First-principles data

orthorhombic Sn2MgSrSe4 [Imma, no. 74], Imma atomic arrangement with 62% mixed pairs by r²SCAN → total-energy difference E − E(ordered P2/m) -24.06 meV per atom
Li2CdPbO4 [Imma], Imma order with 46% unlike pairs by r²SCAN → total-energy difference E − E(ordered P2/m) 9.295 meV per atom
orthorhombic Y2LaCaTe4 [Cmmm, no. 65] by optB86b-vdW (remark: doubtful: it includes the strain energy of another functional's geometry) → total-energy difference E − E(ordered P2/m) 17.74 meV per atom
orthorhombic ScY2LaP4 [Cmmm, no. 65] by SG4 (remark: doubtful: it includes the strain energy of another functional's geometry) → total-energy difference E − E(ordered P2/m) -33.57 meV per atom